First-principles data

| Crystal | System | Functional | d(Cu–Si) of the new bond in the first product [Å] | Cu–Si Mayer bond order in the first product (new bond) | Charge on Cu in the first product from Hirshfeld population analysis [e] | H-O distance (new bond, second product) [Å] | Mayer bond index for the H-O bond formed in the second product |
|---|---|---|---|---|---|---|---|
| gas-phase silylation Cu(acac)2 + SiH2Cl2 → Cu(SiHCl2)(acac) + Hacac, with Hacac as the enol form of acetylacetone | Hacac: acetylacetone (enol), acac: acetylacetonate | ωB97X-D3(BJ) | 2.28 | 0.91 | 0.49 | 1.01 | 0.86 |